Calculated properties

- orthorhombic Pt₃Mo (space group No. 59): r²SCAN spin polarization of the current (negative for minority spin) 0.00 %, minimum plasma energy ħω_p over all directions 2.04 eV, maximum plasma frequency over all directions 5.62 eV, ρλ 12.8 10⁻¹⁶ Ω m², ρλ along the best axis 6.2 10⁻¹⁶ Ω m², resistivity times electron mean free path along the axis where the product is largest 46.6 10⁻¹⁶ Ω m²
- monoclinic Ti₅O₂ (space group No. 12): r2SCAN+rVV10, for the best-conducting or the mean polarisation (remark: above a zero of ε1 at 3.13 eV that is too damped to count) lowest plasmon energy (best-conducting or mean polarization) 17.52 eV
- cubic GaPr₄Se₃ (space group No. 221): r²SCAN formation energy from the elements -1.82 eV per atom
- tetragonal RuBaGe (space group No. 129): r²SCAN bulk modulus 21 GPa
- orthorhombic Rh₂SrB₂ (space group No. 70): r²SCAN root-mean-square band velocity at E_F 4.26 10⁵ m/s, unscreened plasma frequency along a 2.70 eV, plasma frequency for light polarized along b 2.43 eV, plasma frequency for light polarized along c 1.69 eV
- monoclinic Sc₆CN₂ (10-1) surface (space group No. 12): r²SCAN work function Φ 3.39 eV
- tetragonal Zn₁₂Sc (111) surface (space group No. 139): r²SCAN E_surf 1.13 J m-2
- chalcopyrite silver aluminum telluride: r2SCAN with independent particles and HSE06's gap, at long wavelengths long-wavelength birefringence in the independent-particle approximation 0.028, n(0) (IPA) 2.70